crystal, space group, case, theory, mean density of states in a window of roughly ±0.4 eV centred on EF [states/eV per atom]
AgPt3Sc4, R-3m, "Ta_Sc (8-fold site), substituted fraction x = 1/16", HISS, 0.460